Computed values

Calculations on ordered Ga0.25Al0.75N (Pm, no. 6) with an optimally tuned hybrid (PBE-based, with a spin-orbit correction) yield a calculated Eg,dir − Eg,fund (OT hybrid functional) of 0.00 eV. Calculations on CsMgAlF6 (Imma) with an optimally tuned hybrid (PBE-based, with a spin-orbit correction) yield a calculated Eg,dir − Eg,fund (OT hybrid functional) of 0.10 eV.